## monoclinic ZrO2 (P21/c), vanadium (V, which isn't a vacancy) on Zr's site, charge -2, spin 3/2, about C1 symmetry, nucleus: O with 2 Zr at 2.00 to 2.03 Å and 1 V at 2.09 Å, 2.09 Å from the atom with the most spin
DD-PBE0 on HSE06 geometries results
¹⁷O hyperfine coupling (A$_{xx}$ + A$_{yy}$ + A$_{zz}$)/3: 1.60 MHz
A$_{dip}$(¹⁷O) (A∥ = A$_{iso}$ + 2A_dip): 0.52 MHz
eQV_zz/h at the ¹⁷O nucleus: -0.53 MHz
atomic spin population (Voronoi partitioning): 0.033 electrons

## reaction C2H4* → 2 CH2* on Si-terminated PtSi(011) (axes b < a < c) precovered with 15.8 Si per nm², surface cell area 1.58 nm²
rev-vdW-DF2 results
remark: the barrier may be too high, as the path starts above the reactants' lowest state; the surface itself rearranges; the search may have missed a lower arrangement of the layer
breaking C–C bond length in the transition state: 2.32 Å
modulus of the imaginary harmonic frequency of the transition structure on a rigid slab: 315 cm⁻¹
net Bader charge of the adsorbate at the transition state: -1.62 e
change in forward activation energy on including zero-point energy: -0.14 eV